First-principles data

formula & space group & system & functional & remark & result \\
\hline
gas-phase reaction Ge(OMe)4 + H2S → Ge(OMe)3(SH) + MeOH & - & - & PBE0-D3(BJ) & - & magnitude of the transition state's imaginary frequency 835 cm-1; S-H distance in the transition state (breaking bond) 1.606 Å; Ge-O distance in the transition state (breaking bond) 1.895 Å; O-H distance in the transition state (forming bond) 1.223 Å; Ge-S distance in the transition state (forming bond) 2.697 Å \\
first transition state for Si–O bond cleavage in Si(OH)$_2$F-OSiH$_3$ (SiO$_2$ cluster model) by H$_3$PO$_4$ in water & - & 3 further explicit waters, etchant at 1 mol/L, associative path; at this point: Si-O forms & ωB97M-V/SMD//B3LYP-D4 & - & Si-O Wiberg bond order (bond to the leaving group) 0.74; intrinsic atomic orbital charge on the central Si 1.97 e; intrinsic atomic orbital charge on the leaving O -1.01 e; Si-O Wiberg bond order (forming bond) 0.19 \\
amorphous SiO$_2$ with 4.1 OH per 100 Å² of surface & - & reaction O-H* + Mo(NtBu)2(NMe2)2 → O-Mo(NtBu)2(NMe2)* + HNMe2 (Mo(NtBu)2(NMe2)2 = bis(tert-butylimido)bis(dimethylamido)molybdenum) at a full inhibitor layer of acetic acid (bound by AcOH + OH* → C2H3O2* + H2O; 3.4 per nm²), 1.45 nm² slab cell, gas phase at 10 Pa & transition-state theory on optB88-vdW//r2SCAN+rVV10 & not checked against measurements; an unconfirmed saddle; one patch of a glass that a learned potential made; the slab has a lower form; with estimated vibrations & Arrhenius activation energy of the reaction from the adsorbed state (250 °C) 0.63 eV; log10 of the rate constant of the reaction from the adsorbed state in s⁻¹ (250 °C) 5.3; log10 of the reaction probability per collision (250 °C) -5.6 \\
Y-doped wurtzite AlN with Y on 16.7% of cation sites, confined to alternate (0001) planes & - & monodomain state, Al$_{40}$Y$_8$N$_{48}$ cell at its equilibrium lattice parameters & HSE06 & the same calculation in r2SCAN+rVV10 missed its lab check & piezoelectric constant d33 8.2 pm/V; piezoelectric constant d31 -3.5 pm/V; piezoelectric constant d15 -4.4 pm/V; piezoelectric constant d33,f of a clamped film (along c) 5.46 pm/V \\
a-InGaZnO$_4$ cooled at a rate of 270 × 10¹² K/s & - & Zn atom (with a share of the trapped electrons; neighbours O at 1.96, 2.03 and 2.26 Å; nearest metal Zn at 2.76 Å; 1.49 Å from the defect) at an O vacancy (charge 0; the missing O was bonded to 2 In and 2 Zn; nearest metals Zn at 1.5 Å, Zn at 1.9 Å, In at 1.9 Å, In at 2.4 Å and Ga at 3.5 Å) & LAK on r2SCAN geometries & such values missed their lab check; a learned potential made the glass; the sign means little, as η is near 1 & quadrupole coupling C_Q of ⁶⁷Zn -17.5 MHz; field-gradient asymmetry η 0.91 \\
scission of surface-bound CCC(C)O into surface-bound CCO and C2 on Mo(321) & - & - & rev-vdW-DF2 & not checked against measurements & reaction energy (each species adsorbed separately) -0.47 eV \\
sinoite (disilicon dinitride oxide) & - & $\mathrm{v_{Si}}$, charge -3, spin 1/2, about C1 symmetry, nucleus: Si with 1 O at 1.63 Å and 3 N at 1.65 to 1.74 Å, 1.65 Å from the atom with the most spin & DD-PBE0 on HSE06 geometries & the isotropic part lacks core polarization & isotropic ²⁹Si hyperfine coupling a 32.9 MHz; axial ²⁹Si hyperfine coupling b (A∥ = a + 2b) -1.80 MHz \\
tetragonal strontium titanate & I4/mcm, No. 140 & $\mathrm{Al_{Ti}}$, charge +1, spin 1, about C1 symmetry, nucleus: Sr with 12 O at 2.66 to 2.86 Å, 2.84 Å from the atom with the most spin & DD-PBE0 on HSE06 geometries & some of the distortion may be the host's own & quadrupole coupling eQVzz/h of ⁸⁷Sr 11.4 MHz; net spin on the atom (in its Voronoi cell) -0.005 electrons \\
hexagonal Hf$_2$S (dihafnium sulfide) & P6$_3$/mmc, No. 194 & at the r2SCAN equilibrium geometry & PBEsol + Boltzmann transport with a constant mean free path & the same calculation in r2SCAN missed its lab check & ordinary weak-field Hall coefficient at 295 K (negative if electron-like) (field along a) -14.4 ×10⁻¹⁰ m³/C; ordinary weak-field Hall coefficient at 295 K (negative if electron-like) (field along c) 0.406 ×10⁻¹⁰ m³/C; ordinary weak-field Hall coefficient at 295 K (negative if electron-like) (averaged over directions) -9.48 ×10⁻¹⁰ m³/C \\
Ru(0001) (clean surface) & - & reaction Ru(tmm)(CO)3 → Ru(tmm)(CO)2* + CO* (Ru(tmm)(CO)3 = tricarbonyl(trimethylenemethane)ruthenium) at a full inhibitor layer of methanethiol (bound by MeSH → CH3S* + ½ H2; 6.3 per nm²), 1.57 nm² slab cell, gas phase at 10 Pa & transition-state theory on r2SCAN+rVV10 & not checked against measurements; a spectator ligand has slipped on or left its metal; from a constrained structure, not a true saddle; the inhibitors move aside, over an unknown barrier; the product can fall back, so it assumes a further step that takes 1 s; the top may be a constrained point on the way into the layer; with estimated vibrations & log10 of the net rate per site in s⁻¹, ignoring competing reactions (150 °C) -15.7; log10 of the net rate per site in s⁻¹, ignoring competing reactions (250 °C) -13.1; log10 of the net rate per site in s⁻¹, ignoring competing reactions (350 °C) -12.8 \\
amorphous HfO$_2$ with 6.7 OH per 100 Å² of surface & - & reaction O-H* + HfCp(NMe2)3 → O-Hf(C5H5)(NMe2)2* + HNMe2 (HfCp(NMe2)3 = (cyclopentadienyl)tris(dimethylamido)hafnium) at a full inhibitor layer of iodoethane (bound by EtI → C2H5* + I*; 1.7 per nm²), less one molecule per cell,, 1.19 nm² slab cell, gas phase at 10 Pa & transition-state theory on HSE06-D3(BJ)//r2SCAN+rVV10 & not checked against measurements; one patch of a glass that a learned potential made; with estimated vibrations & log10 of the net rate per site in s⁻¹, ignoring competing reactions (150 °C) 4.1; log10 of the net rate per site in s⁻¹, ignoring competing reactions (250 °C) 4.1; log10 of the net rate per site in s⁻¹, ignoring competing reactions (350 °C) 3.3 \\
aqueous [WO$_2$(C$_2$H$_3$O$_2$)(OH)$_3$]²⁻ ion & - & octahedral, singlet, ligand bound by 1 carboxyl O; ligand, in any protonation state: acetate & B3LYP-D4/C-PCM with 12 explicit outer waters & - & mean bond length from W to the ligand's carboxyl O 2.323 Å; mean bond length from W to oxo 1.759 Å; mean bond length from W to hydroxide 2.009 Å; number of hydrogen bonds donated to the outer waters 1; number of hydrogen bonds accepted from the outer waters 9 \\
one added water molecule (whole or as two hydroxyls) in amorphous In-Ga oxide (In:Ga = 1:2) & - & at a site beside a void where it rests at charge 0 as two hydroxyls, with O bonded to Ga at 1.85 Å, Ga at 1.87 Å, and O bonded to In at 2.18 Å, In at 2.22 Å, Ga at 2.25 Å & HSE06 & a learned potential made the glass; not checked against measurements, and a related check on crystals missed; one site in one model & energy as two hydroxyls less that as the whole molecule -0.47 eV \\
the reaction Al(CH3)3* → Al(CH3)2* + CH3* on Al-terminated θ-CuAl2(001) precovered with 15.7 Al per nm² & - & 1.46 nm² cell & optB88-vdW//rev-vdW-DF2 & this method puts whole depositions too far uphill; the surface itself rearranges; an adsorbed state may be short-lived & reaction energy (each species adsorbed separately) -0.34 eV \\
4H-polytype SiC, (0001) surface with bilayer steps, remaining dangling bonds terminated by H & - & reaction GeH4(g) → GeH3* + H* (dissociative adsorption; GeH3 goes to the C atom and H to the Si atom) at an atom of a step's edge and a top atom bonded to it (bare C and bare Si), in-plane supercell area 2.62 nm² & transition-state theory on ωB97M-V//r2SCAN+rVV10 & r2SCAN+rVV10 missed its lab check on barriers & log10 of the rate of crossing the barrier in s⁻¹ (from the gas at 1 Torr, per free site, 1100 °C) 3.0; log10 of the rate of crossing the barrier in s⁻¹ (from the gas at 1 Torr, per free site, 1350 °C) 3.0; log10 of the rate of crossing the barrier in s⁻¹ (from the gas at 1 Torr, per free site, 1600 °C) 3.1; log10 of the rate constant of crossing the barrier in s⁻¹ (from the adsorbed state, 1100 °C) 10.6; log10 of the rate constant of crossing the barrier in s⁻¹ (from the adsorbed state, 1350 °C) 10.8 \\
2L SnS$_2$ with antiparallel AbC-AcB stacking order & - & biaxially strained by +2%, stacking written from the bottom layer up, anion sites capitalized & rev-vdW-DF2 & not checked against measurements & valence band maximum relative to the vacuum above -6.909 eV; conduction band minimum relative to the vacuum above -5.630 eV \\
cubic W (tungsten) & Im$\bar{3}$m, No. 229 & under [221] uniaxial tensile stress & r2SCAN & - & volume change (at 30% tensile strain) 13.0 % \\
N interstitial inside the layer of free-standing monolayer 2H-MoS$_2$ & - & - & r2SCAN+rVV10 & the same atoms are lower as another defect; not checked against measurements & formation energy when neutral (from N2 gas) 3.84 eV \\
dissociation of adsorbed CHNH into adsorbed CNH and H on the N/Ti-terminated TiN(100) surface & - & - & optB88-vdW//rev-vdW-DF2 & not checked against measurements & reaction energy (each species adsorbed separately) 1.23 eV \\
ligand-exchange equilibrium [TiO(HPO$_4$)(H$_2$O)$_4$] + H$_3$PO$_4$ ⇌ [TiO(H$_2$PO$_4$)$_2$(H$_2$O)$_3$] + H$_2$O in water & - & ligand, in any protonation state: phosphate & PBE0-D3(BJ)/SMD//B3LYP-D4 with no outer waters & not checked against measurements, and ωB97M-V/SMD's mean absolute error on binding constants is 8.1 log units & log10 of the equilibrium constant at 25 °C 9.7 \\
amorphous Ga2O3 & - & O atom (neighbours Ga at 1.83 Å (which has 4 O), Ga at 1.93 Å (4 O), Ga at 2.02 Å (5 O); 2.38 Å from the defect) at an O vacancy (charge 0; the missing O was bonded to 4 Ga; nearest metals Ga at 1.4 Å, Ga at 2.0 Å, Ga at 2.1 Å, Ga at 2.2 Å and Ga at 3.4 Å), 1 eV broadening, energy scale calibrated to ZnO's measured peak & r2SCAN with half a core hole & such values missed their lab check; a learned potential made the glass & onset of the O K-edge absorption (where the cross-section reaches 0.25 Mb) 532.34 eV; centroid of the O K-edge absorption (over 528 to 548 eV) 539.10 eV; peak energy of the O K-edge absorption (1st of 3 peaks) 534.0 eV; peak energy of the O K-edge absorption (2nd of 3 peaks) 537.9 eV; peak energy of the O K-edge absorption (3rd of 3 peaks) 540.2 eV \\
gas-phase reaction AlMe2(OiPr) + H2O → AlMe(OH)(OiPr) + CH4 & - & - & transition-state theory on PBE0-D3(BJ) & not checked against measurements; the reactants first form a complex; the barrier from the reactants' complex may be much higher & log10 of the rate per molecule in s⁻¹ under 100 Pa of the co-reactant (200 °C) 3.6; log10 of the rate per molecule in s⁻¹ under 100 Pa of the co-reactant (300 °C) 3.4; log10 of the rate per molecule in s⁻¹ under 100 Pa of the co-reactant (400 °C) 3.3 \\
the reaction SiCl2* → SiCl* + Cl* on Ni-terminated δ-Ni2Si(100) (axes b < a < c) & - & - & RPBE//rev-vdW-DF2 & - & activation barrier from the adsorbed reactant 0.09 eV; energy of the transition state relative to the gas-phase reactant -1.78 eV \\
alpha-Al2O3 & R-3c & interstitial O, charge -1, spin 1/2, about C2 symmetry, nucleus: Al with 6 O at 1.86 to 1.99 Å, 2.78 Å from the atom with the most spin, mean of 2 alike & PBEsol on HSE06 geometries & this charge is never the stable one & net spin on the atom (in its Voronoi cell) -0.001 electrons \\